According to r2SCAN with HSE06's shift, amorphous tin zirconium oxide (Sn₀.₇₇Zr₀.₂₃O₂) (remark: a learned potential made the glass) has an index of refraction (n) for 633 nm light of 2.074.
At the r2SCAN with HSE06's shift level, amorphous Sn-Zn-O (cation ratio Sn:Zn = 59:41) (remark: a learned potential made the glass) shows an index of refraction (n) for 633 nm light of 2.078.
According to r2SCAN with HSE06's shift, amorphous indium hafnium oxide (Hf/(In+Hf) = 0.2) (remark: a learned potential made the glass) has an index of refraction (n) for 633 nm light of 2.088.
At the r2SCAN with HSE06's shift level, amorphous InAlZnOx (In:Al:Zn = 71:22:7) (remark: a learned potential made the glass) shows an index of refraction (n) for 633 nm light of 2.031.
According to r2SCAN with HSE06's shift, amorphous Zn69In24W7 oxide (remark: a learned potential made the glass) has an index of refraction (n) for 633 nm light of 2.109.
According to r2SCAN with HSE06's shift, amorphous InZrGaOx (In:Zr:Ga = 69:16:15) (remark: a learned potential made the glass) has an index of refraction (n) for 633 nm light of 2.089.
At the r2SCAN with HSE06's shift level, amorphous Sn-In-Zn-O (cation ratio Sn:In:Zn = 45:38:17) (remark: a learned potential made the glass) shows an index of refraction (n) for 633 nm light of 2.093.
At the r2SCAN with HSE06's shift level, amorphous InZnAlGaOx (In:Zn:Al:Ga = 33:30:23:14) (remark: a learned potential made the glass) shows an index of refraction (n) for 633 nm light of 1.934.
According to r2SCAN with HSE06's shift, amorphous InAlZrOx (In:Al:Zr = 57:30:13) (remark: a learned potential made the glass) has an index of refraction (n) for 633 nm light of 1.987.
At the r2SCAN with HSE06's shift level, amorphous SiAlZnLaOx (Si:Al:Zn:La = 47:25:16:12) (remark: a learned potential made the glass) shows an index of refraction (n) for 633 nm light of 1.649.
According to r2SCAN with HSE06's shift, amorphous In70Mg17Si13 oxide (remark: a learned potential made the glass) has an index of refraction (n) for 633 nm light of 1.989.
At the r2SCAN with HSE06's shift level, amorphous SiH (mass density 1.691 g cm⁻³) (remark: a learned potential made the glass; this method failed a lab check: refractive index) shows an index of refraction (n) for 633 nm light of 2.762.
At the r2SCAN with HSE06's shift level, amorphous Si55La40B5 oxide (remark: a learned potential made the glass) shows an index of refraction (n) for 633 nm light of 1.749.
According to r2SCAN with HSE06's shift, amorphous SnInAlOx (Sn:In:Al = 49:29:22) (remark: a learned potential made the glass) has an index of refraction (n) for 633 nm light of 2.011.
According to r2SCAN with HSE06's shift, amorphous SiLaBOx (Si:La:B = 57:37:6) (remark: a learned potential made the glass) has an index of refraction (n) for 633 nm light of 1.730.
According to r2SCAN with HSE06's shift, amorphous Si:H (43 at.% H, mass density 1.769 g cm⁻³) (remark: a learned potential made the glass; this method failed a lab check: refractive index) has an index of refraction (n) for 633 nm light of 2.922.
According to r2SCAN with HSE06's shift, amorphous ZnHfGaOx (Zn:Hf:Ga = 50:28:22) (remark: a learned potential made the glass) has an index of refraction (n) for 633 nm light of 1.995.
At the r2SCAN with HSE06's shift level, amorphous B₀.₆₃N₀.₃₇:H (27 at.% H, mass density 2.744 g cm⁻³) (remark: a learned potential made the glass; this method failed a lab check: refractive index) shows an index of refraction (n) for 633 nm light of 2.526.
At the r2SCAN with HSE06's shift level, amorphous In38Zn37Si25 oxide (remark: a learned potential made the glass) shows an index of refraction (n) for 633 nm light of 1.889.
According to r2SCAN with HSE06's shift, amorphous SiB₃H (mass density 1.892 g cm⁻³) (remark: a learned potential made the glass; this method failed a lab check: refractive index) has an index of refraction (n) for 633 nm light of 3.052.
According to r2SCAN with HSE06's shift, amorphous In58Sn36W6 oxide (remark: a learned potential made the glass) has an index of refraction (n) for 633 nm light of 2.098.
According to r2SCAN with HSE06's shift, amorphous Zn76Si24 oxide (remark: a learned potential made the glass) has an index of refraction (n) for 633 nm light of 1.832.
According to r2SCAN with HSE06's shift, amorphous Si₀.₂₈₉C₀.₃₇₃N₀.₃₃₇:H (17 at.% H, mass density 2.138 g cm⁻³) (remark: a learned potential made the glass; this method failed a lab check: refractive index) has an index of refraction (n) for 633 nm light of 2.130.
According to r2SCAN with HSE06's shift, amorphous Si₀.₅₃₄N₀.₄₆₆:H (27 at.% H, mass density 2.230 g cm⁻³) (remark: a learned potential made the glass; this method failed a lab check: refractive index) has an index of refraction (n) for 633 nm light of 2.112.